r2SCAN+rVV10 run on bare Ir(111), N atom (in C2H6N; bonded to 2 C, and to Ir of the surface) of reacted Sn(NMe2)4 (split into C6H18N3Sn (on Ir) and C2H6N (on Ir)), coverage 0.98 per nm² (remark: other products may be lower) finished: minimum N–C bond length = 1.44 Å, max. N-C bond distance = 1.45 Å, interatomic distance of the N-Ir bond (adsorbate to substrate) = 1.95 Å, vertical offset Δz from the highest non-H atom of the pre-adsorption surface = 2.1 Å
r2SCAN+rVV10 run on hydroxylated monoclinic HfO2(001), with 7.6 bridging OH per nm², N atom (in C6H18N3Sn; bonded to 2 C and Sn; one of 2 alike) of the adsorbed product of the step O-H* + Sn(NMe2)4 → O-Sn(NMe2)3* + HNMe2, coverage 0.95 per nm² (remark: the product may have lower forms) finished: minimum N–C bond length = 1.44 Å, max. N-C bond distance = 1.45 Å, bond length d(N-Sn) = 2.07 Å, vertical offset Δz from the highest non-H atom of the pre-adsorption surface = 2.3 Å
r2SCAN+rVV10 run on α-cristobalite SiO2(101) with 4.9 Q³ silanols/nm², N atom (in C10H24N3W; bonded to 2 C and W) of the adsorbed product of the step O-H* + W(NtBu)2(NMe2)2 → O-W(NtBu)2(NMe2)* + HNMe2, adsorbate coverage of 0.61 per nm² (remark: the product may have lower forms) finished: minimum N–C bond length = 1.45 Å, max. N-C bond distance = 1.46 Å, bond length d(N-W) = 1.94 Å, vertical offset Δz from the highest non-H atom of the pre-adsorption surface = 2.1 Å
r2SCAN+rVV10 run on non-crystalline InGaZnO4 carrying 6.9 OH per nm² of surface, N atom (bonded to 2 C and Sn; accepting an H bond from O) of intact adsorbed Sn(NMe2)4, adsorbate coverage of 0.86 per nm² (remark: one small patch, and a learned potential made the glass; the surface is metastable, as it has a lower form; at best metastable, as a reacted form is lower) finished: minimum N–C bond length = 1.46 Å, max. N-C bond distance = 1.47 Å, bond length d(N-Sn) = 2.09 Å, acceptor···H separation in the H bond accepted from O–H = 1.68 Å, vertical offset Δz from the highest non-H atom of the pre-adsorption surface = 0.6 Å
r2SCAN+rVV10 run on gaseous N,N-dimethylpropylamine (NMe2Pr), N atom (bonded to 3 C), gas phase, single molecule finished: minimum N–C bond length = 1.45 Å, max. N-C bond distance = 1.46 Å
r2SCAN+rVV10 run on clean W(110) surface, N atom (bonded to 2 C, and to 2 W of the surface) of intact adsorbed imidazole, adsorbate coverage of 0.88 per nm² finished: minimum N–C bond length = 1.43 Å, max. N-C bond distance = 1.46 Å, minimum adsorbate–substrate bond length d(N–W) = 2.14 Å, maximum N–W bond distance to the substrate = 2.27 Å, vertical offset Δz from the highest non-H atom of the pre-adsorption surface = 1.7 Å
r2SCAN+rVV10 run on p(2×1)-O/Mo(110) (0.5 ML, threefold hollow), N atom (in C3H3N2; bonded to 2 C, and to 2 Mo of the surface) of reacted imidazole (split into C3H3N2 (on Mo) and H (on Mo)), adsorbate coverage of 0.89 per nm² (remark: other products may be lower) finished: minimum N–C bond length = 1.36 Å, max. N-C bond distance = 1.39 Å, minimum adsorbate–substrate bond length d(N–Mo) = 2.17 Å, maximum N–Mo bond distance to the substrate = 2.31 Å, vertical offset Δz from the highest non-H atom of the pre-adsorption surface = 0.7 Å
r2SCAN+rVV10 run on bare (0001) face of beta-Si3N4, N atom (in C4H11NSi; bonded to 2 C and Si, and to Si of the surface) of reacted SiMe3(NMe2) (split into C4H11NSi (on N and Si), H (on N) and CH3 (on Si)), adsorbate coverage of 0.67 per nm² (remark: the surface is metastable, as it has a lower form; other products may be lower) finished: minimum N–C bond length = 1.50 Å, max. N-C bond distance = 1.51 Å, bond length d(N-Si) = 1.89 Å, interatomic distance of the N-Si bond (adsorbate to substrate) = 1.84 Å, vertical offset Δz from the highest non-H atom of the pre-adsorption surface = 1.3 Å